DFT results

PET-MAD-S 1.6 (machine-learned potential) predicts that MgZn5S4Te2 (Cm) (remark: without LO-TO splitting) has a highest zone-center phonon frequency of 348 cm-1. PBEsol predicts that LaMn₂O₆ (No. 162) (remark: without LO-TO splitting) has a highest zone-center phonon frequency of 695 cm-1. SevenNet-0 (machine-learned potential) gives SrRu₂As₂ (No. 139) a volume of 20 Å³/atom. r2SCAN+D3(BJ) gives SiN2 (Pa-3) (+1.5% uniaxial strain along [110], other dimensions held) a calculated band gap of 5.6 eV. BLYP predicts that TaPd (No. 129) has a calculated band gap of 0.0 eV. r2SCAN+SOC gives Sr₂AgAu₄Sb₃ (No. 115) a formation energy of -0.6 eV/atom. rVV10 predicts that In2PbF4 (I4/mmm) has a volume of 20 Å³/atom. rVV10 predicts that V₃MoSe₂Te₆ (No. 156) (cell parameters taken from W₃MoSe₂Te₆) has a net magnetic moment of 0.2 μB/atom.